First-principles data

orthorhombic Ge2SrZn4 (0 4 1) [#65]; r²SCAN; surface energy γ 0.6 J/m2
orthorhombic Mg3N4W (1 1 0) [#31]; r²SCAN; surface energy γ 1.3 J/m2